Computed values

Task: estimate the rev-vdW-DF2 result for beta-GaSe [P63/mmc] (-1% uniaxial strain along [11-20]).
Answer: strain energy Es 0.729 meV per atom and uniaxial stress (tension positive) -0.855 GPa

Task: estimate the r²SCAN result for cubic Ag2HfWO6 [Fm-3m, cubic].
Answer: electron effective mass m* 0.48 m_0

Q: What does PBEsol give for trigonal CsHgAlCl6 [P312, trigonal]?
A: The lowest Γ-point phonon frequency excluding acoustic modes (imaginary reported as negative) is 35.25 1/cm, the direction-averaged optical dielectric constant is 2.947, the polarization-averaged long-wavelength refractive index is 1.717 and the birefringence n∥ − n⊥ relative to the optic axis is -0.169.

Q: What does PBEsol give for trigonal La2InGaC2O2 [P3m1, trigonal]?
A: The average volume per atom is 16 Å3/atom.

Q: What does r²SCAN give for monoclinic Zr6CN4O [C2, monoclinic] (under biaxial strain of -1.5% in the (001) plane)?
A: The maximum distance from C to its first-shell neighbors is 2.269 angstrom and the lattice strain Δd/d0 of the (001) planes is 1.156 %.

Task: estimate the SevenNet-0 (machine-learned potential) result for Pt2Fe5Pd [Imm2].
Answer: average volume per atom 14 Å3/atom

Q: What does PBEsol+DMFT give for NbCu7 [Fm-3m] (on the lattice of CrCu7)?
A: The largest long-lived d-shell local moment in the paramagnetic state is 0.987 Bohr magnetons, the largest instantaneous d-shell moment m_inst is 1.989 Bohr magnetons and the effective mass enhancement is 1.553.

Q: What does MACE-MPA-0 (machine-learned potential) give for orthorhombic Mn4OsGe [Cmmm, orthorhombic]?
A: The average volume per atom is 12 Å3/atom.

Q: What does HSE06+BSE give for K6OSe2 [P-3m1]?
A: The median photon energy hν for optical transitions is 5.000 eV.

Task: estimate the SevenNet-l3i5 (machine-learned potential) result for trigonal Cr4HfSe8 [P-3m1, trigonal].
Answer: GH 29.42 GPa, E_Hill 74.14 GPa, C11 97.12 GPa, C12 38.57 GPa, C13 29.27 GPa and C33 78.87 GPa

Task: estimate the PBEsol result for trigonal Fr2TiH6 [P-3m1, trigonal].
Answer: average volume per atom 18 Å3/atom

Q: What does HISS give for LaPd3B [Pm-3m]?
A: The theoretical energy gap is 0.0 eV.

Task: estimate the HSE06 result for tetragonal Mg3Sc4Al [P4/mmm, tetragonal] (remark: without LO-TO splitting).
Answer: maximum zone-center phonon frequency (no LO-TO splitting) 276 1/cm

Q: What does LMBJ give for orthorhombic CdMgSeTe [Pmn2_1, orthorhombic]?
A: The theoretical energy gap is 2.1 eV.

Task: estimate the PBEsol result for monoclinic WAu3Ni [C2/c, monoclinic].
Answer: electronic DOS in a window of about ±0.2 eV centered on the Fermi energy 0.696 states/eV per atom

Task: estimate the PBEsol result for tetragonal BaCaMo2O8 [I-4, tetragonal].
Answer: θD^el 330.5 K